First-principles data

| Compound | Space group | Method | Result |
|---|---|---|---|
| K3VCl6 | P21/c | r2SCAN+U+rVV10 | Vzz(V) 7.46 ×10²¹ V/m²; electric field gradient asymmetry η at the vanadium nucleus 0.17; V quadrupolar coupling constant CQ (absolute value) 9.38 MHz; max. NQR freq. (V) 2.00 MHz |
| Ba2Pd3SnSb4 | P-4m2 | r2SCAN+rVV10 | Vzz(Ba) -2.50 ×10²¹ V/m²; electric field gradient asymmetry η at the barium nucleus 0.44; Ba quadrupolar coupling constant CQ (absolute value) 14.2 MHz; max. NQR freq. (Ba) 7.34 MHz; Vzz(Sn) -14.9 ×10²¹ V/m²; electric field gradient asymmetry η at the tin nucleus 0.00 |
| Ta8N | P42/mnm | r2SCAN | Vzz(N) -3.24 ×10²¹ V/m²; electric field gradient asymmetry η at the nitrogen nucleus 0.26; N quadrupolar coupling constant CQ (absolute value) 1.60 MHz; max. NQR freq. (N) 1.31 MHz |
| Zr2B | C2/m | r2SCAN | Vzz(B) 0.43 ×10²¹ V/m²; electric field gradient asymmetry η at the boron nucleus 0.10; B quadrupolar coupling constant CQ (absolute value) 0.419 MHz; max. NQR freq. (B) 0.210 MHz |
| ScRb4SbCl12 | P4/mmm | r2SCAN+rVV10 | Vzz(Rb) -1.38 ×10²¹ V/m²; electric field gradient asymmetry η at the rubidium nucleus 0.24; Rb quadrupolar coupling constant CQ (absolute value) 4.44 MHz; max. NQR freq. (Rb) 2.24 MHz; Vzz(Sc) 0.41 ×10²¹ V/m²; electric field gradient asymmetry η at the scandium nucleus 0.00 |
| TiCeBa2O6 | C2/m | r2SCAN | Vzz(Ti) 0.048 ×10²¹ V/m²; electric field gradient asymmetry η at the titanium nucleus 0.20; Ti quadrupolar coupling constant CQ (absolute value) 0.288 MHz; max. NQR freq. (Ti) 0.061 MHz |
| Rh6WMg | P4/mmm | r2SCAN | Vzz(Mg) 0.20 ×10²¹ V/m²; electric field gradient asymmetry η at the magnesium nucleus 0.00; Mg quadrupolar coupling constant CQ (absolute value) 0.942 MHz; max. NQR freq. (Mg) 0.283 MHz; Vzz(W) -5.37 ×10²¹ V/m²; electric field gradient asymmetry η at the tungsten nucleus 0.00 |
| CaTl3 | Pm-3m | r2SCAN | Vzz(Ca) 0.00 ×10²¹ V/m²; Vzz(Tl) 16.9 ×10²¹ V/m²; electric field gradient asymmetry η at the thallium nucleus 0.00 |
| C18H46Cl2N2O2Si2 | P-1 | r2SCAN+rVV10 | Vzz(N) 2.72 ×10²¹ V/m²; electric field gradient asymmetry η at the nitrogen nucleus 0.99; N quadrupolar coupling constant CQ (absolute value) 1.35 MHz; max. NQR freq. (N) 1.34 MHz; Vzz(Si) 4.68 ×10²¹ V/m²; electric field gradient asymmetry η at the silicon nucleus 0.17 |
| CuY2La | P4mm | r2SCAN | Vzz(La) -8.40 ×10²¹ V/m²; electric field gradient asymmetry η at the lanthanum nucleus 0.00; La quadrupolar coupling constant CQ (absolute value) 41.8 MHz; max. NQR freq. (La) 8.96 MHz; Vzz(Cu) -1.18 ×10²¹ V/m²; electric field gradient asymmetry η at the copper nucleus 0.00 |
| CoCuK2Cl6 | P-1 | r2SCAN+U | Vzz(K) -0.47 ×10²¹ V/m²; electric field gradient asymmetry η at the potassium nucleus 0.05; K quadrupolar coupling constant CQ (absolute value) 0.680 MHz; max. NQR freq. (K) 0.340 MHz; Vzz(Cu) -11.8 ×10²¹ V/m²; electric field gradient asymmetry η at the copper nucleus 0.00 |
| AlZn3Pd4Sr2 | P-4m2 | r2SCAN | Vzz(Sr) -1.02 ×10²¹ V/m²; electric field gradient asymmetry η at the strontium nucleus 0.37; Sr quadrupolar coupling constant CQ (absolute value) 7.55 MHz; max. NQR freq. (Sr) 1.24 MHz; Vzz(Al) -0.15 ×10²¹ V/m²; electric field gradient asymmetry η at the aluminum nucleus 0.00 |
| KBiCuCl5 | C2/c | r2SCAN+rVV10 | Vzz(K) 2.11 ×10²¹ V/m²; electric field gradient asymmetry η at the potassium nucleus 0.29; K quadrupolar coupling constant CQ (absolute value) 3.07 MHz; max. NQR freq. (K) 1.56 MHz; Vzz(Bi) 18.2 ×10²¹ V/m²; electric field gradient asymmetry η at the bismuth nucleus 0.22 |
| Ga2Pd4FeMn | P4/mmm | r2SCAN | Vzz(Mn) -0.16 ×10²¹ V/m²; electric field gradient asymmetry η at the manganese nucleus 0.00; Mn quadrupolar coupling constant CQ (absolute value) 1.26 MHz; max. NQR freq. (Mn) 0.378 MHz; Vzz(Fe) 2.07 ×10²¹ V/m²; electric field gradient asymmetry η at the iron nucleus 0.00 |
| Pd2RuNb | P4/mmm | r2SCAN | Vzz(Nb) 0.97 ×10²¹ V/m²; electric field gradient asymmetry η at the niobium nucleus 0.00; Nb quadrupolar coupling constant CQ (absolute value) 7.47 MHz; max. NQR freq. (Nb) 1.25 MHz; Vzz(Ru) -5.02 ×10²¹ V/m²; electric field gradient asymmetry η at the ruthenium nucleus 0.00 |
| InRh2La | P63/mmc | r2SCAN | Vzz(La) -7.26 ×10²¹ V/m²; electric field gradient asymmetry η at the lanthanum nucleus 0.00; La quadrupolar coupling constant CQ (absolute value) 36.1 MHz; max. NQR freq. (La) 7.75 MHz; Vzz(Rh) 0.81 ×10²¹ V/m²; electric field gradient asymmetry η at the rhodium nucleus 0.00 |
| C2H8Cl2CuN4 | C2/c | r2SCAN+rVV10 | Vzz(Cu) -9.05 ×10²¹ V/m²; electric field gradient asymmetry η at the copper nucleus 0.03; Cu quadrupolar coupling constant CQ (absolute value) 48.1 MHz; max. NQR freq. (Cu) 24.1 MHz |
| C9H15NO7 | P21 | r2SCAN+rVV10 | Vzz(N) 2.30 ×10²¹ V/m²; electric field gradient asymmetry η at the nitrogen nucleus 0.53; N quadrupolar coupling constant CQ (absolute value) 1.14 MHz; max. NQR freq. (N) 1.00 MHz |
| InRh8Y3 | R3m | r2SCAN | Vzz(In) -0.22 ×10²¹ V/m²; electric field gradient asymmetry η at the indium nucleus 0.00; In quadrupolar coupling constant CQ (absolute value) 4.04 MHz; max. NQR freq. (In) 0.673 MHz |
| Sc2Sr2Sb2S | I4/mmm | r2SCAN+rVV10 | Vzz(S) 2.11 ×10²¹ V/m²; electric field gradient asymmetry η at the sulfur nucleus 0.00; S quadrupolar coupling constant CQ (absolute value) 3.54 MHz; max. NQR freq. (S) 1.77 MHz |
| BiMg2IrO8 | Cmmm | r2SCAN | Vzz(Bi) -56.6 ×10²¹ V/m²; electric field gradient asymmetry η at the bismuth nucleus 0.95; Bi quadrupolar coupling constant CQ (absolute value) 577 MHz; max. NQR freq. (Bi) 88.8 MHz; Vzz(Mg) 0.61 ×10²¹ V/m²; electric field gradient asymmetry η at the magnesium nucleus 0.23 |
| Ag2ZnAl | Pmm2 | r2SCAN | Vzz(Zn) -2.58 ×10²¹ V/m²; electric field gradient asymmetry η at the zinc nucleus 0.35; Zn quadrupolar coupling constant CQ (absolute value) 7.63 MHz; max. NQR freq. (Zn) 2.24 MHz; Vzz(Al) -1.54 ×10²¹ V/m²; electric field gradient asymmetry η at the aluminum nucleus 0.10 |
| Pt7Ge2B2 | Cmmm | r2SCAN | Vzz(Ge) -7.16 ×10²¹ V/m²; electric field gradient asymmetry η at the germanium nucleus 0.17; Ge quadrupolar coupling constant CQ (absolute value) 33.9 MHz; max. NQR freq. (Ge) 5.64 MHz; Vzz(B) -0.29 ×10²¹ V/m²; electric field gradient asymmetry η at the boron nucleus 0.46 |
| Be3AuRh2 | P4/mmm | r2SCAN | Vzz(Rh) 1.89 ×10²¹ V/m²; electric field gradient asymmetry η at the rhodium nucleus 0.00 |
| Rb4GeWSe6 | P1 | r2SCAN+rVV10 | Vzz(Ge) 12.4 ×10²¹ V/m²; electric field gradient asymmetry η at the germanium nucleus 0.15; Ge quadrupolar coupling constant CQ (absolute value) 58.6 MHz; max. NQR freq. (Ge) 9.74 MHz; Vzz(W) -25.8 ×10²¹ V/m²; electric field gradient asymmetry η at the tungsten nucleus 0.24 |
| RhAgK2Cl6 | P-3m1 | r2SCAN+rVV10 | Vzz(Rh) 1.65 ×10²¹ V/m²; electric field gradient asymmetry η at the rhodium nucleus 0.00; Vzz(Cl) 16.4 ×10²¹ V/m²; electric field gradient asymmetry η at the chlorine nucleus 0.29; Cl quadrupolar coupling constant CQ (absolute value) 32.3 MHz; max. NQR freq. (Cl) 16.4 MHz |
| Au2P2Se6 | C2/m | r2SCAN+rVV10 | Vzz(P) 1.97 ×10²¹ V/m²; electric field gradient asymmetry η at the phosphorus nucleus 0.10 |
| AuZrSb2 | Amm2 | r2SCAN | Vzz(Zr) -2.03 ×10²¹ V/m²; electric field gradient asymmetry η at the zirconium nucleus 0.57; Zr quadrupolar coupling constant CQ (absolute value) 8.64 MHz; max. NQR freq. (Zr) 2.45 MHz |
| Fe5WTa6 | Cmmm | r2SCAN | Vzz(W) 2.33 ×10²¹ V/m²; electric field gradient asymmetry η at the tungsten nucleus 0.22 |
| Mg2CuGeSe4 | I-42m | r2SCAN+rVV10 | Vzz(Cu) 1.93 ×10²¹ V/m²; electric field gradient asymmetry η at the copper nucleus 0.00; Cu quadrupolar coupling constant CQ (absolute value) 10.2 MHz; max. NQR freq. (Cu) 5.12 MHz; Vzz(Mg) -0.12 ×10²¹ V/m²; electric field gradient asymmetry η at the magnesium nucleus 0.00 |
| Fe6CoNi | R-3m | r2SCAN | Vzz(Co) 0.33 ×10²¹ V/m²; electric field gradient asymmetry η at the cobalt nucleus 0.00; Co quadrupolar coupling constant CQ (absolute value) 3.33 MHz; max. NQR freq. (Co) 0.713 MHz; Vzz(Ni) -0.25 ×10²¹ V/m²; electric field gradient asymmetry η at the nickel nucleus 0.00 |
| BiKrF7 | P21/c | r2SCAN+rVV10 | Vzz(Bi) 23.1 ×10²¹ V/m²; electric field gradient asymmetry η at the bismuth nucleus 0.18; Bi quadrupolar coupling constant CQ (absolute value) 236 MHz; max. NQR freq. (Bi) 39.2 MHz; Vzz(Kr) 168 ×10²¹ V/m²; electric field gradient asymmetry η at the krypton nucleus 0.01 |